We ran DFT (r2SCAN) on MgHf₅ (space group P6̄2m) and found that its n(Hf 5d) per atom summed over filled states is 3.1 and its occupied Hf 5d band centre relative to E_F is -1.41 eV.